{"formula": "rhombohedral Mo₆Cu₃LaAs₂S₆", "sg": "R3̄, rhombohedral", "xc": "r²SCAN", "energy of formation [eV per atom]": -0.6}
{"formula": "Ag2MgSnTe4", "sg": "I-4", "xc": "r²SCAN", "energy of formation [eV per atom]": -0.4}
{"formula": "GaAlN2", "sg": "Pna21", "xc": "r²SCAN", "energy of formation [eV per atom]": -1.1}
{"formula": "rhombohedral Sn₄As₃Te", "sg": "R3̄m, rhombohedral", "xc": "rev-vdW-DF2", "energy of formation [eV per atom]": -0.1}
{"formula": "InTi3N2", "sg": "P63/mmc", "xc": "r²SCAN", "energy of formation [eV per atom]": -1.4}
{"formula": "orthorhombic TiPo₂O₆", "sg": "Aea2, orthorhombic", "xc": "HSE", "energy of formation [eV per atom]": -1.6}
{"formula": "hexagonal Rh₅La", "sg": "P6/mmm, hexagonal", "case": "spin polarization neglected", "xc": "r²SCAN", "energy of formation [eV per atom]": -0.3}
{"formula": "monoclinic In₃S₄", "sg": "C2/m, monoclinic", "xc": "r²SCAN", "energy of formation [eV per atom]": -0.7}